DFT results

compound, symmetry, system, method, remark, result
CHKN2, #19, -, r2SCAN and r2SCAN+rVV10, -, optical dielectric constant 2.54; ε_0 − ε_∞ 3.48; optical index n 1.59; linear birefringence 0.016; normal-incidence reflectance below the band gap 0.052; electronic dipole polarizability 5.62 Å³ per formula unit
Ge1 Pd1 S2 Se1, #12, at a temperature of 600 K, r2SCAN+rVV10, -, lattice thermal conductivity (k_L) 5.6 W/m-K; isotopically pure lattice thermal conductivity 5.7 W/m-K; lattice thermal conductivity κ_L for 100 nm grains 4.2 W/m-K; thermal diffusivity of the lattice 3.1 mm²/s; isochoric volumetric heat capacity 1.80 MJ/(m³ K); mode-heat-capacity-weighted average anharmonic linewidth as a percentage of frequency 1.9
C1 La2 N2 O4 Si1, #2, conduction electrons, r2SCAN with spin–orbit coupling, "The electrons are so heavy that they may hop rather than move in bands, which the calculation assumes", thermoelectric power at 900 K and a carrier density of 1e+18 cm⁻³ -854 uV/K; thermoelectric power at 900 K and a carrier density of 1e+19 cm⁻³ -656 uV/K; thermoelectric power at 900 K and a carrier density of 1e+20 cm⁻³ -457 uV/K; thermoelectric power at 900 K and a carrier density of 1e+21 cm⁻³ -258 uV/K
Ca5As3F, I4/mcm, -, DFT (r2SCAN), -, Froehlich coupling parameter of the electron polaron 1.78; polaron binding energy E_pol (electron) 46 meV; electron effective mass including polaronic renormalisation 0.98 m_0; valence-band Fröhlich constant 1.43; hole-polaron binding energy E_b 37 meV; polaron-renormalized hole effective mass 0.62 m_0
CaMg2F6, C2/m, at 600 K, DFT (r2SCAN), -, third-order force as a percentage of the second-order force for classical thermal displacements 26; four-phonon percentage of the total scattering rate of heat-carrying phonons 22; coherence contribution to lattice thermal conductivity in percent 29
ludwigite Ni5SnO4(BO3)2, -, -, r2SCAN+U and HSE06, -, highest polar longitudinal optical phonon frequency 1359 cm⁻¹
Sn(SCN)2, P-1, -, r2SCAN+rVV10, -, c_V(298 K) 0.558 kJ/(kg K)
Ir1 S8 Sn3, #12, at a temperature of 300 K, r2SCAN+rVV10, "metallic, and in good metals electrons carry most of the heat; the lattice part leaves out scattering by electrons, so may be too high", a-axis lattice thermal conductivity 13 W/m-K; κ_ph ∥ b 13 W/m-K; lattice thermal conductivity along the c axis 8.2 W/m-K
K2 P2 Pd1, #63, at a temperature of 300 K, r2SCAN+rVV10, -, a-axis lattice thermal conductivity 1.1 W/m-K; κ_ph ∥ b 0.93 W/m-K; lattice thermal conductivity along the c axis 1.7 W/m-K
phi-Mn3Al10, -, -, DFT (r2SCAN), -, "single-axis rms displacement u_rms (Mn, 298 K) 0.064 Å; single-axis rms displacement u_rms (Al, 298 K) 0.081 Å"
SrNb4O6, P4/mmm, -, DFT (r2SCAN), -, first-neighbor distance r(Nb–O) 1.93 Å; first-neighbor distance r(Sr–O) 2.78 Å
Cu2 Ga1 Mn1 Se4, #121, at a temperature of 300 K, DFT (r2SCAN), -, heat-carrier mean free path (median) 120 nm; v_median of heat-carrying phonons 2.1 km/s; median lifetime of heat-carrying phonons 52 ps
CaSnWO6, P-31c, at 600 K, DFT (r2SCAN), -, heat-carrier mean free path (median) 11 nm; v_median of heat-carrying phonons 2.6 km/s; median lifetime of heat-carrying phonons 5.0 ps
hexagonal ZnIn2S4, #164, -, r2SCAN with spin–orbit coupling, "The undoped crystal's own electrons and holes change the coefficient by 10 μV/K or more up to 10¹⁹ per cm³ at 600 K and up to 10²⁰ at 900 K, and the second set's often at heavier doping and lower temperature too. Those values, of which some even have their sign reversed, hang on the gap, and on giving electrons and holes the same relaxation time. r2SCAN usually makes a gap too narrow. HSE06 gives these bands a gap of 1.00 eV", intrinsic conductivity per unit relaxation time (σ/τ) at T = 300 K 0.00014 ×10¹⁸ per Ω m s; intrinsic conductivity per unit relaxation time (σ/τ) at T = 600 K 0.048 ×10¹⁸ per Ω m s; intrinsic conductivity per unit relaxation time (σ/τ) at T = 900 K 0.37 ×10¹⁸ per Ω m s
Ba2 Bi1 La1 O6, #201, -, DFT (r2SCAN), -, first-neighbor distance r(Bi–O) 2.11 Å; first-neighbor distance r(La–O) 2.36 Å; first-neighbor distance r(Ba–O) 2.78 Å
Ba(OH)2·H2O, Pmc21, electrons, r2SCAN with spin–orbit coupling, -, peak thermoelectric power factor per relaxation time at 300 K 3.0 ×10¹⁰ W/(m K² s); peak thermoelectric power factor per relaxation time at 600 K 8.1 ×10¹⁰ W/(m K² s); peak thermoelectric power factor per relaxation time at 900 K 14 ×10¹⁰ W/(m K² s)
Co1 F2 O2, #13, -, r2SCAN+U+rVV10, without LO-TO splitting, highest phonon wavenumber at q = 0 (without LO–TO splitting) 1615 cm⁻¹
Al3 As2 Cu1 Se2, #115, -, DFT (r2SCAN), -, longitudinal e_max 0.01 C/m2; longitudinal d_max 0.1 pC/N; max. piezo charge constant d (shear mode) 0.2 pC/N; hydrostatic d coefficient magnitude 0.0 pC/N; longitudinal g_max 1.1 mV m/N; largest electromechanical coupling k_t² 0.0 %
Al1 Pt2, #62, at a temperature of 600 K, DFT (r2SCAN), -, phonon frequency at which cumulative κ_lat reaches 50% of the total 48 cm⁻¹; phonon frequency at which cumulative κ_lat reaches 90% of the total 124 cm⁻¹
cubic RbNiF3, Pm-3m, at 300 K, r2SCAN+U, -, heat-carrier mean free path (median) 11 nm; v_median of heat-carrying phonons 2.7 km/s; median lifetime of heat-carrying phonons 4.2 ps
La1 Zn2, #74, -, DFT (r2SCAN), -, ħω_max 22 meV
Ba1 O2 Sr1, #123, conduction electrons, HSE06 with spin–orbit coupling, -, thermoelectric power at 600 K and a carrier density of 1e+18 cm⁻³ -602 uV/K; thermoelectric power at 600 K and a carrier density of 1e+19 cm⁻³ -405 uV/K; thermoelectric power at 600 K and a carrier density of 1e+20 cm⁻³ -215 uV/K; thermoelectric power at 600 K and a carrier density of 1e+21 cm⁻³ -69 uV/K
Al2 Ca1 Ge2 O8, #147, -, DFT (r2SCAN), without LO-TO splitting, highest phonon wavenumber at q = 0 (without LO–TO splitting) 1080 cm⁻¹
Nb1 P2, #12, -, r2SCAN with spin–orbit coupling, "The undoped crystal's own electrons and holes change the coefficient by 10 μV/K or more up to 10²⁰ per cm³ at 300 K, up to 10²¹ at 600 K and up to 10²¹ at 900 K, and the second set's often at heavier doping and lower temperature too. Those values, of which some even have their sign reversed, hang on the overlap, and on giving electrons and holes the same relaxation time. r2SCAN can close a real gap. HSE06 gives these bands no gap", "undoped electrical conductivity normalised by relaxation time τ (third principal axis, 300 K) 9.9 ×10¹⁸ per Ω m s; undoped electrical conductivity normalised by relaxation time τ (third principal axis, 600 K) 12 ×10¹⁸ per Ω m s; undoped electrical conductivity normalised by relaxation time τ (third principal axis, 900 K) 17 ×10¹⁸ per Ω m s"
Bi5 La3 O12, #217, -, DFT (r2SCAN), -, longitudinal e_max 0.04 C/m2; longitudinal d_max 0.6 pC/N; max. piezo charge constant d (shear mode) 1.1 pC/N; hydrostatic d coefficient magnitude 0.0 pC/N; longitudinal g_max 3.8 mV m/N; largest electromechanical coupling k_t² 0.0 %
Sr2NbO3N, Cmcm, -, DFT (r2SCAN), -, formation enthalpy -2.70 eV atom⁻¹
Cu2ZnSiSe4, Pmn21, at 300 K, DFT (r2SCAN), -, heat-carrier mean free path (median) 160 nm; v_median of heat-carrying phonons 2.2 km/s; median lifetime of heat-carrying phonons 57 ps
Ba2 Fe2 O6 Sr1, #139, -, r2SCAN+U, -, "single-axis rms displacement u_rms (Ba, 0 K) 0.035 Å; single-axis rms displacement u_rms (Sr, 0 K) 0.038 Å; single-axis rms displacement u_rms (Fe, 0 K) 0.038 Å; single-axis rms displacement u_rms (O, 0 K) 0.059 Å"
Ca2 F2 Te1, #139, -, hybrid DFT (HSE06), -, optical dielectric constant 4.45; optical index n 2.11; linear birefringence 0.339; normal-incidence reflectance below the band gap 0.127; electronic dipole polarizability 12.5 Å³ per formula unit
Ge1 O9 V3, #9, -, r2SCAN+U and HSE06, -, longitudinal e_max 0.14 C/m2; longitudinal d_max 2.2 pC/N; max. piezo charge constant d (shear mode) 2.7 pC/N; hydrostatic d coefficient magnitude 1.3 pC/N; longitudinal g_max 26.2 mV m/N; largest electromechanical coupling k_t² 0.3 %
Ag3 O8 P2 Rh1, #12, conduction electrons, HSE06 with spin–orbit coupling, -, thermoelectric power at 900 K and a carrier density of 1e+18 cm⁻³ -646 uV/K; thermoelectric power at 900 K and a carrier density of 1e+19 cm⁻³ -450 uV/K; thermoelectric power at 900 K and a carrier density of 1e+20 cm⁻³ -270 uV/K; thermoelectric power at 900 K and a carrier density of 1e+21 cm⁻³ -138 uV/K
LaPdBi, F-43m, electrons, r2SCAN with spin–orbit coupling, "The undoped crystal's own electrons and holes change the coefficient by 10 μV/K or more up to 10¹⁹ per cm³ at 300 K, up to 10²⁰ at 600 K and up to 10²⁰ at 900 K, and the second set's often at heavier doping and lower temperature too. Those values, of which some even have their sign reversed, hang on the gap, and on giving electrons and holes the same relaxation time. HSE06 gives these bands a gap of 0.24 eV", thermoelectric power at 900 K and a carrier density of 1e+18 cm⁻³ -12 uV/K; thermoelectric power at 900 K and a carrier density of 1e+19 cm⁻³ -38 uV/K; thermoelectric power at 900 K and a carrier density of 1e+20 cm⁻³ -205 uV/K; thermoelectric power at 900 K and a carrier density of 1e+21 cm⁻³ -137 uV/K